Simulation summary

When the reaction C2H5* → H* + C2H4(g) (β-hydride elimination; the group's β H atom goes to the Si atom that bore the alkyl) at two bonded surface atoms (Si-C2H5 and C-H) on otherwise H-terminated 4H-SiC(11-20) (slab model with a 1.07 nm² lateral cell) is calculated with r²SCAN+rVV10 (remark: not checked against measurements), the activation energy is 4.61 eV and the reverse barrier height with respect to the products in their adsorbed state is 3.28 eV.
We ran rev-vdW-DF2//r²SCAN+rVV10 on the reaction Si3H8(g) → Si2H5* + SiH3* (dissociative adsorption) at neighbouring atoms of two dimers in one row (bare Ge and bare Ge) on Si(001)-(2×1) with all other surface sites capped by H (slab model with a 2.36 nm² lateral cell) (remark: r2SCAN+rVV10 missed its lab check on barriers) and found that its forward reaction barrier from the adsorbed state is 0.31 eV, its relative energy of the transition state (zero = separated reactants) is -0.38 eV, its reverse reaction barrier is 1.89 eV and its overall barrier height, largest energy difference between any state and a later, higher one is 0.31 eV.
When the reaction Si-H* + SiCl4 → Si-SiCl3* + HCl on H-passivated Si(100)-2×1 with each dimer atom bonded to one H (1.18 nm² of surface per supercell) is calculated with ωB97M-V//r²SCAN+rVV10 (remark: r2SCAN+rVV10 missed its lab check on barriers; other bonds change too), the transition-state energy relative to the adsorbed state is 2.20 eV, the ΔE_TS (vs. separated reactants) is 1.80 eV and the maximum barrier from a local minimum on the reaction path is 2.24 eV.
When the reaction [C4H9O3P]H* + HfCp2Me2 → [C4H9O3P]Hf(C5H5)2Me* + CH4 (HfCp2Me2 = bis(cyclopentadienyl)dimethylhafnium) at a full inhibitor layer of butylphosphonic acid (bound by BuPO3H2 → PC4H10O3* + ½ H2; 5.4 per nm²), less one molecule per cell, on clean W(110) (1.48 nm² of surface per supercell) is calculated with optB88-vdW//r²SCAN+rVV10 (remark: not checked against measurements; its electronic state is in doubt; the reference layer relaxed to a lower form), the transition-state energy relative to the adsorbed state is 1.88 eV.
When the etch step *Hf + *OH + HCl(g) → *Hf-Cl + H2O(g) (HCl turning OH into H2O; once the site has reacted with 1 HCl) on clean surface of amorphous HfO2 (periodic surface cell, 1.19 nm² in area) is calculated with RPBE//r²SCAN+rVV10 (remark: not checked against measurements; a barrierless path may exist; one patch of a glass that a learned potential made), the intrinsic barrier from the adsorbed state is 0.22 eV, the apparent activation barrier relative to the separated reactants is 0.36 eV, the energy barrier of the back reaction from the adsorbed products is 0.21 eV and the overall barrier including desorption (largest rise from any state to a later one) is 0.36 eV.
When the reaction Si(NCO)4 → Si(NCO)3* + NCO* on clean Mo(110) (1.12 nm² of surface per supercell) is calculated with RPBE//r²SCAN+rVV10 (remark: r2SCAN+rVV10 missed its lab check on barriers), the transition-state energy relative to the adsorbed state is 0.98 eV and the ΔE_TS (vs. separated reactants) is -0.82 eV.
We ran ωB97M-V//r²SCAN+rVV10 on the reaction OH* + H2 → H* + H2O on OH-terminated a-WO3 (4.1 OH/nm²) as a model for tungsten native oxide (1.46 nm² of surface per supercell) (remark: r2SCAN+rVV10 missed its lab check on barriers; from a constrained structure, not a true saddle; one patch of a glass that a learned potential made) and found that its transition-state energy relative to the adsorbed state is 1.85 eV and its ΔE_TS (vs. separated reactants) is 1.75 eV.
When the ligand transfer F* + SiCl2(CH3)2 → Cl* + SiFCl(CH3)2, which hands Cl to a top Sc atom (originally bonded to 5 F) on ScF3(100) at its fivefold site (1.62 nm² cell) is calculated with HSE06-D3(BJ)//r²SCAN+rVV10 (remark: r2SCAN+rVV10 missed its lab check on barriers), the intrinsic barrier from the adsorbed state is 0.69 eV, the apparent activation barrier relative to the separated reactants is -0.29 eV, the energy barrier of the back reaction from the adsorbed products is 0.81 eV and the overall barrier including desorption (largest rise from any state to a later one) is 0.77 eV.
We ran HSE06-D3(BJ)//r²SCAN+rVV10 on the etch step COF2(g) → COF (on 1 Ga and 1 N) + F (on 1 Ga) (COF2 breaking its C-F bond) on pristine GaN(10-10) (simulation box with 0.99 nm² in-plane area) (remark: not checked against measurements; a barrierless path may exist; the path starts from an adduct; the saddle covers only a later part of the step) and found that its ΔE‡ relative to the adsorbed reactants is 0.53 eV and its transition state energy E_TS referenced to the free reactants is -1.61 eV.
We ran RPBE//r²SCAN+rVV10 on the reaction Si2H6(g) → Si2H5* + H* (dissociative adsorption) at the two atoms of one dimer (bare Si and bare Si) on clean Si(001)-2×1, with one Sb atom just under the site (2.36 nm² cell) (remark: r2SCAN+rVV10 missed its lab check on barriers; its electronic state is in doubt) and found that its forward reaction barrier from the adsorbed state is 0.21 eV, its relative energy of the transition state (zero = separated reactants) is 0.39 eV, its reverse reaction barrier is 1.83 eV and its overall barrier height, largest energy difference between any state and a later, higher one is 0.39 eV.
We ran r²SCAN+rVV10 on the etch step (*N)Si(OH)3 + H2O(g) → *NH + Si(OH)4(g) (H2O breaking the last Si-N back bond; once the site has reacted with 2 H2O) on amorphous Si3N4 surface terminated with 4.3 NH2 and 4.3 NH per nm² (reacting Si initially has nearest neighbors O at 1.62, 1.64 and 1.64 Å and N at 1.75 Å and loses its bond to the one at 1.75 Å, 1.16 nm² cell) (remark: this method missed its lab check on barriers; its edge-sharing tetrahedra may be unusually reactive; one patch of a glass that a learned potential made; one site of one small amorphous model; the surface is metastable, as it has a lower form) and found that its ΔE‡ relative to the adsorbed reactants is 1.57 eV, its transition state energy E_TS referenced to the free reactants is 1.06 eV and its energy barrier for the back reaction from the adsorbed product complex is 2.21 eV.
We ran RPBE//r²SCAN+rVV10 on the etch step (*Ge)GeF3 + HCl(g) → *GeH + GeClF3(g) (HCl breaking the last Ge-Ge back bond; once the site has reacted with 2 HF) on hydrogen-passivated Ge(100)-2×1 surface with one hydrogen atom on each dimer atom (simulation box with 1.28 nm² in-plane area) (remark: r2SCAN+rVV10 missed its lab check on barriers; other bonds change too) and found that its ΔE‡ relative to the adsorbed reactants is 1.93 eV and its transition state energy E_TS referenced to the free reactants is 1.94 eV.
We ran r²SCAN+rVV10 on the etch step (*O)2Si(OH)2 + H3PO4(g) → (*O)Si(OH)2(OPO(OH)2) + *OH (H3PO4 breaking the Si-O back bond; once the site has reacted with 1 H2O) on amorphous SiO2 with a surface OH concentration of 4.1 × 10¹⁴ cm⁻² (initial d(Si-O) = 1.61, 1.63, 1.63, 1.63 Å at the reacting Si, 1.63 Å bond broken, cell area 1.45 nm²) (remark: this method missed its lab check on barriers; a higher saddle may lie on the way; one patch of a glass that a learned potential made; one site of one small amorphous model; the surface is metastable, as it has a lower form) and found that its ΔE‡ relative to the adsorbed reactants is 1.16 eV, its transition state energy E_TS referenced to the free reactants is -0.35 eV and its activation energy of the reverse reaction is 0.66 eV.
We ran HSE06-D3(BJ)//r²SCAN+rVV10 on the reaction OH* + BuSH → SBu* + H2O (BuSH = butanethiol) on hydroxylated rutile SnO2(110), with 4.7 terminal OH and 4.7 bridging OH per nm² (1.29 nm² of surface per supercell) (remark: r2SCAN+rVV10 missed its lab check on barriers; sensitive to the slab's thickness) and found that its transition-state energy relative to the adsorbed state is 1.25 eV and its ΔE_TS (vs. separated reactants) is 0.53 eV.
When the reaction O-H* + GaMe3 → O-GaMe2* + CH4 (first ligand exchange) on hydroxylated monoclinic ZrO2(-111), with 2.3 terminal OH, 2.3 bridging OH and 2.3 H2O per nm² (slab model with a 1.33 nm² lateral cell) is calculated with ωB97M-V//r²SCAN+rVV10 (remark: r2SCAN+rVV10 missed its lab check on barriers; other bonds change too), the forward reaction barrier from the adsorbed state is 0.88 eV and the overall energy barrier including desorption (largest rise from any state to a later one) is 0.88 eV.
We ran optB88-vdW//r²SCAN+rVV10 on the reaction Hf(NEtMe)4 → Hf(NEtMe)3* + NEtMe* (with further changes of bonds; Hf(NEtMe)4 = tetrakis(ethylmethylamido)hafnium) on Cu2O(100) with 5.6 bridging OH per nm² (a model of copper's native oxide) (1.43 nm² cell) (remark: r2SCAN+rVV10 missed its lab check on barriers; a higher saddle may lie on the way; an unconfirmed saddle) and found that its transition-state energy relative to the adsorbed state is 0.51 eV and its ΔE_TS (vs. separated reactants) is -1.00 eV.